Computed values

PBEsol on HSE06 geometries run on low quartz (silica), Ir_Si defect, charge +2, spin 1/2, about C2 symmetry, nucleus: O with 2 Si at 1.58 to 1.63 Å, 3.89 Å from the atom with the most spin, mean of 2 alike finished: isotropic ¹⁷O hyperfine coupling a = -0.12 MHz, axial ¹⁷O hyperfine coupling b (A∥ = a + 2b) = -1.10 MHz, quadrupole coupling eQVzz/h of ¹⁷O = -5.22 MHz, net spin on the atom (in its Voronoi cell) = 0.006 electrons
LAK on r2SCAN geometries run on amorphous InGaZnO4 generated with a cooling rate of 3 K/ps, In atom (bonded to 5 O at 2.09 to 2.22 Å), no defects, quench #7 (remark: such values missed their lab check, which had only other elements; a learned potential made the glass) finished: quadrupole coupling C_Q of ¹¹⁵In = 130 MHz